DFT results

With HSE, we obtain for Rb2AuPuO6 (No. 139) a calculated E_gap of 1.8 eV. With HSE, we obtain for NiSnO3 (No. 148) a calculated E_gap of 3.4 eV. With HSE, we obtain for SrTa2F11 (No. 72) a calculated E_gap of 0.0 eV. With r²SCAN, we obtain for Ti14TaNb (No. 38) a calculated E_gap of 0.0 eV.